DFT results

| Compound | Space group | System | Method | Result | measured |
|---|---|---|---|---|---|
| Pt2PdSb2 | R-3m, rhombohedral | +2% uniaxial strain along [1-100] | PBEsol | volume 19.6 Å³/atom | - |
| La6N2Se3S | C2, monoclinic | - | r²SCAN | ⟨d⟩ from the N site to its 6 NNs 2.729 Å | - |
| InGa3AlAs2Sb3 | Cm | - | HSE06 | theoretical band gap 0.81 eV | - |
| La2Mg3Ca | P4/mmm, tetragonal | - | PBEsol | ρλ perpendicular to the c-axis 21.83 10⁻¹⁶ Ω m²; ρλ along the c-axis 22.18 10⁻¹⁶ Ω m²; Poisson's ratio νH in the Hill approximation 0.254 | - |
| Bi3Al2Ga | Imm2, orthorhombic | - | optB88-vdW | formation enthalpy -0.03 eV per atom | - |
| GaMo2C MAX phase | P6_3/mmc, hexagonal | +2% biaxial strain in the (0001) plane, other dimensions held | r²SCAN | theoretical band gap 0.00 eV | unstrained GaMo2C (MAX phase, P63/mmc): band gap = 0 eV (a metal, no gap) |
| GaIn2N3 | P-3m1, trigonal | at 5 GPa | WC | theoretical direct band gap 0.795 eV | - |
| CuZn2Mg3Sr6 | Cmmm, orthorhombic | - | r²SCAN | mean Cu–neighbor distance (8 nearest neighbors) 3.313 Å | - |